DFT results

Calculations on B6P (space group R-3m) (at 10 GPa) with PBEsol yield a lowest q = 0 optical phonon frequency ν_opt (minus sign if imaginary) of 323.7 cm^-1, an orientation-averaged phonon thermal conductivity at 300 K of 235.8 W/(m K), a lattice contribution to the thermal conductivity normal to the c axis at 300 K of 250.1 W/(m K), a lattice thermal conductivity κL along c at 300 K of 207.2 W/(m K) and an orientation-averaged phonon thermal conductivity at 300 K for isotopically pure material of 267.5 W/(m K). In the lab, B6P (rhombohedral, R-3m) at ambient pressure shows a thermal conductivity of 0.38 W/(cm K). In the lab, B6P (boron carbide type, R-3m) at ambient pressure shows a thermal conductivity of 38 W/(m K) (polycrystal, 300 K).

Calculations on Ti₂MoAlN₂ (space group Imm2, No. 44) with HISS yield a lowest q = 0 optical phonon frequency ν_opt (minus sign if imaginary) of 154.3 cm^-1.